Simulation summary

Crystal & Symmetry & Theory & Result \\
\hline
CoP2O6 & C2/c & r2SCAN+U & mean atoms-in-molecules (AIM) basin volume for Co 9.3 Å3; mean atoms-in-molecules (AIM) basin volume for P 2.8 Å3; mean atoms-in-molecules (AIM) basin volume for O 14.5 Å3 \\
VNiRbS$_{3}$ & P2$_{1}$/m & DFT-r2SCAN & mean atoms-in-molecules (AIM) basin volume for Rb 26.4 Å3; mean atoms-in-molecules (AIM) basin volume for Ni 11.4 Å3; mean atoms-in-molecules (AIM) basin volume for V 9.3 Å3; mean atoms-in-molecules (AIM) basin volume for S 25.7 Å3 \\
In$_{2}$Zn$_{4}$Y$_{3}$ & C2/m & DFT-r2SCAN & mean atoms-in-molecules (AIM) basin volume for Y 17.1 Å3; mean atoms-in-molecules (AIM) basin volume for Zn 21.7 Å3; mean atoms-in-molecules (AIM) basin volume for In 28.7 Å3 \\
Cs2ScInI6 & Fm-3m & r2SCAN+rVV10 & mean atoms-in-molecules (AIM) basin volume for Cs 45.5 Å3; mean atoms-in-molecules (AIM) basin volume for Sc 11.3 Å3; mean atoms-in-molecules (AIM) basin volume for In 26.9 Å3; mean atoms-in-molecules (AIM) basin volume for I 53.6 Å3 \\
FeCrYSi$_{2}$ & I$\bar{4}$m2 & DFT-r2SCAN & mean atoms-in-molecules (AIM) basin volume for Y 14.6 Å3; mean atoms-in-molecules (AIM) basin volume for Cr 12.4 Å3; mean atoms-in-molecules (AIM) basin volume for Fe 14.1 Å3; mean atoms-in-molecules (AIM) basin volume for Si 19.1 Å3 \\
cubic WNiSr$_{2}$O$_{6}$ & - & r2SCAN+U & mean atoms-in-molecules (AIM) basin volume for Sr 15.9 Å3; mean atoms-in-molecules (AIM) basin volume for Ni 8.2 Å3; mean atoms-in-molecules (AIM) basin volume for W 8.2 Å3; mean atoms-in-molecules (AIM) basin volume for O 12.5 Å3 \\
AlMgLa$_{2}$ & P4/mmm & DFT-r2SCAN & mean atoms-in-molecules (AIM) basin volume for La 28.5 Å3; mean atoms-in-molecules (AIM) basin volume for Mg 28.7 Å3; mean atoms-in-molecules (AIM) basin volume for Al 32.8 Å3 \\
ZnPt$_{5}$Mg$_{6}$ & P2/m & DFT-r2SCAN & mean atoms-in-molecules (AIM) basin volume for Mg 5.3 Å3; mean atoms-in-molecules (AIM) basin volume for Pt 27.7 Å3; mean atoms-in-molecules (AIM) basin volume for Zn 18.4 Å3 \\
Sc$_{2}$Nd$_{2}$BaO$_{7}$ & P4$_{2}$/mnm & DFT-r2SCAN & mean atoms-in-molecules (AIM) basin volume for Ba 22.7 Å3; mean atoms-in-molecules (AIM) basin volume for Nd 16.9 Å3; mean atoms-in-molecules (AIM) basin volume for Sc 8.1 Å3; mean atoms-in-molecules (AIM) basin volume for O 14.1 Å3 \\
In$_{3}$Cu$_{2}$Sc$_{3}$ & P$\bar{6}$2m & DFT-r2SCAN & mean atoms-in-molecules (AIM) basin volume for Sc 12.0 Å3; mean atoms-in-molecules (AIM) basin volume for Cu 20.6 Å3; mean atoms-in-molecules (AIM) basin volume for In 26.8 Å3 \\
laitakarite (Bi$_{4}$Se$_{2}$S) & - & r2SCAN+rVV10 & mean atoms-in-molecules (AIM) basin volume for Bi 29.6 Å3; mean atoms-in-molecules (AIM) basin volume for Se 32.2 Å3; mean atoms-in-molecules (AIM) basin volume for S 26.6 Å3 \\
Ca2PdAu3Ga4 & P-4m2 & DFT-r2SCAN & mean atoms-in-molecules (AIM) basin volume for Ca 14.3 Å3; mean atoms-in-molecules (AIM) basin volume for Pd 21.7 Å3; mean atoms-in-molecules (AIM) basin volume for Au 27.2 Å3; mean atoms-in-molecules (AIM) basin volume for Ga 16.5 Å3 \\